DFT results

Crystal	Symmetry	Case	measured	Functional	Result
Mn2 Nd1 Si2	I4/mmm	-	-	DFT (r2SCAN)	theoretical density 5.80 g cm⁻³; ΔE vs. competing phases -82 meV atom⁻¹; Fermi-level density of states 0.63 per eV per atom
Be1 Mg1 Se2	I4̄2d	-	-	r²SCAN+rVV10	theoretical density 3.76 g cm⁻³; ΔE vs. competing phases 53 meV atom⁻¹; cohesive energy 3.93 eV per atom
Si5 Y1	R3̄m	-	-	DFT (r2SCAN)	theoretical density 3.14 g cm⁻³; ΔE vs. competing phases 67 meV atom⁻¹; cohesive energy 4.83 eV per atom; Fermi-level density of states 0.15 per eV per atom
Cu1 Ga1 Mo1 O5	P1̄	-	-	DFT (r2SCAN)	theoretical density 5.70 g cm⁻³; ΔE vs. competing phases 42 meV atom⁻¹; cohesive energy 5.07 eV per atom
Fe7 Nb4 Sn1	P3̄m1	-	-	DFT (PBEsol)	theoretical density 9.12 g cm⁻³; ΔE vs. competing phases 55 meV atom⁻¹; Fermi-level density of states 0.86 per eV per atom
ZrSiO₄ (zirconium(IV) silicate)	I4₁/amd	-	density = 4.6 g/cm³ (zircon, 298 K)	DFT (r2SCAN)	theoretical density 4.63 g cm⁻³; ΔE vs. competing phases -40 meV atom⁻¹; cohesive energy 7.04 eV per atom
Li6 Mn2 N2 O1 S1	Pc	-	-	DFT (r2SCAN)	theoretical density 2.72 g cm⁻³; ΔE vs. competing phases 74 meV atom⁻¹; cohesive energy 3.71 eV per atom
BiGeTe3	P-31m	-	-	r²SCAN+rVV10	theoretical density 6.48 g cm⁻³; ΔE vs. competing phases -28 meV atom⁻¹; cohesive energy 3.01 eV per atom
Mn2(NH3)(NH2)N	P-1	-	-	r²SCAN+rVV10	theoretical density 3.17 g cm⁻³; ΔE vs. competing phases 95 meV atom⁻¹; cohesive energy 3.66 eV per atom
In2 O5 Sn1	P1̄	spin-paired calculation	-	r²SCAN+rVV10	theoretical density 7.13 g cm⁻³; cohesive energy 4.76 eV per atom
Mn4Fe3Sb3	I4/mmm	-	-	r²SCAN+rVV10	theoretical density 7.73 g cm⁻³; ΔE vs. competing phases 171 meV atom⁻¹; cohesive energy 3.68 eV per atom; Fermi-level density of states 0.45 per eV per atom
Ba1 Ni2 O6 Si1	P1	-	-	r²SCAN+U	theoretical density 5.07 g cm⁻³; ΔE vs. competing phases 78 meV atom⁻¹
Co1 Fe1 Mn1	P3̄m1	-	-	DFT (r2SCAN)	theoretical density 7.80 g cm⁻³; cohesive energy 4.24 eV per atom; Fermi-level density of states 0.77 per eV per atom
Al3 C2	P1̄	spin-paired calculation	-	DFT (r2SCAN)	theoretical density 2.88 g cm⁻³; cohesive energy 5.38 eV per atom; Fermi-level density of states 0.065 per eV per atom
Ag4 Ni1 Pa1	C2	-	-	DFT (r2SCAN)	theoretical density 11.38 g cm⁻³; ΔE vs. competing phases 35 meV atom⁻¹; cohesive energy 3.82 eV per atom; Fermi-level density of states 0.45 per eV per atom
jacutingaite (HgPt₂Se₃)	-	-	density = 10.9 g/cm³ (jacutingaite, synthetic)	DFT (r2SCAN)	theoretical density 10.64 g cm⁻³; ΔE vs. competing phases -47 meV atom⁻¹; cohesive energy 3.67 eV per atom; Fermi-level density of states 0.12 per eV per atom
B1 Co1 Ga1	Immm	-	-	DFT (r2SCAN)	theoretical density 6.81 g cm⁻³; cohesive energy 4.70 eV per atom; Fermi-level density of states 0.34 per eV per atom
Ag4 Mn1 O3 S1	P1	-	-	r²SCAN+rVV10	theoretical density 6.98 g cm⁻³; ΔE vs. competing phases 62 meV atom⁻¹; cohesive energy 3.98 eV per atom; Fermi-level density of states 0.17 per eV per atom
Al1 Cu1 Sn2	Cmmm	-	-	DFT (r2SCAN)	theoretical density 5.71 g cm⁻³; ΔE vs. competing phases 90 meV atom⁻¹; cohesive energy 3.53 eV per atom; Fermi-level density of states 0.20 per eV per atom
Al2 Bi1 Sb1	R3̄m	-	-	r²SCAN+rVV10	theoretical density 5.15 g cm⁻³; ΔE vs. competing phases 106 meV atom⁻¹; cohesive energy 3.22 eV per atom
Pd2AuGaO5	P21/m	-	-	r²SCAN+rVV10	theoretical density 8.54 g cm⁻³; ΔE vs. competing phases 42 meV atom⁻¹; cohesive energy 4.23 eV per atom; Fermi-level density of states 0.10 per eV per atom
C2 La1 Sc1	P1̄	-	-	r²SCAN+rVV10	theoretical density 5.04 g cm⁻³; ΔE vs. competing phases 271 meV atom⁻¹; cohesive energy 6.16 eV per atom; Fermi-level density of states 0.35 per eV per atom
LaCuSiTeS3	P-1	no spin	-	r²SCAN+rVV10	theoretical density 4.40 g cm⁻³; cohesive energy 4.61 eV per atom; Fermi-level density of states 0.242 per eV per atom
La2 Mg1 Ni1 O5	P2₁/m	-	-	r²SCAN+U	theoretical density 6.06 g cm⁻³
NiGaF5	P21212	-	-	r²SCAN+U	theoretical density 4.83 g cm⁻³; ΔE vs. competing phases 19 meV atom⁻¹
B1 N2 Ti1	Amm2	-	-	DFT (r2SCAN)	theoretical density 3.68 g cm⁻³; ΔE vs. competing phases 81 meV atom⁻¹; cohesive energy 6.69 eV per atom; Fermi-level density of states 0.19 per eV per atom
Be17 Ni2	R3̄m	-	-	DFT (r2SCAN)	theoretical density 2.87 g cm⁻³; ΔE vs. competing phases 111 meV atom⁻¹; cohesive energy 3.93 eV per atom; Fermi-level density of states 0.11 per eV per atom
In2Ta2O5	C2/m	-	-	DFT (r2SCAN)	theoretical density 5.76 g cm⁻³; ΔE vs. competing phases 334 meV atom⁻¹; cohesive energy 5.95 eV per atom; Fermi-level density of states 0.33 per eV per atom
O5 Ru1 Ti2	Cc	-	-	r²SCAN+U	theoretical density 5.46 g cm⁻³; ΔE vs. competing phases 113 meV atom⁻¹
Be1 Cd4 O5	Cmc2₁	-	-	DFT (r2SCAN)	theoretical density 7.10 g cm⁻³; ΔE vs. competing phases 56 meV atom⁻¹; cohesive energy 3.77 eV per atom; Fermi-level density of states 0.00 per eV per atom
Hf1 Nb2 O7	Pnma	-	-	r²SCAN+rVV10	theoretical density 6.46 g cm⁻³; ΔE vs. competing phases 24 meV atom⁻¹; cohesive energy 7.20 eV per atom
Bi1 Cu3 S4 Sn1	P3m1	-	-	r²SCAN+rVV10	theoretical density 6.12 g cm⁻³; ΔE vs. competing phases 104 meV atom⁻¹; cohesive energy 3.70 eV per atom; Fermi-level density of states 0.04 per eV per atom